Simulation summary

HfZr2Ga2 (P4/mbm) was studied in r2SCAN+rVV10, where its density of states within about 0.2 eV of the Fermi level equals 1.069 states/eV per atom.
Within r2SCAN meta-GGA, AlGa₅Sb₆ (#6) is found to have a lattice constant a of 7.516 Å, a lattice constant b of 4.346 Å and a lattice constant c of 10.62 Å.